With rev-vdW-DF2//r2SCAN+rVV10, we obtain for the reaction Al* + 3 F* + Ga(NMe2)3(g) → Al vacancy + AlF2(NMe2)(g) + GaF(NMe2)2(g) at a top Al atom (originally bonded to 6 F) on 6-fold site of α-AlF₃(011̄2) (cell area 1.92 nm²) (remark: r2SCAN+rVV10 missed its lab check on which materials etch) an overall reaction energy per atom removed of 4.96 eV.